DFT results

gallium antimonide (GaSb) (F-43m), compressed along the [111] axis, cell otherwise free to relax; RPBE (remark: not checked against measurements; in r2SCAN an instability sets in before the peak); first-peak true compressive stress of the perfect crystal 11.7 GPa; compressive strain (L0 − L)/L0 at the stress peak 17 %
boron arsenide (BAs) (F-43m), compressed along the [111] axis, cell otherwise free to relax; HSE06 on r²SCAN geometries (remark: not checked against measurements); compressive σ_ideal (est. at r2SCAN ε_peak) 98.5 GPa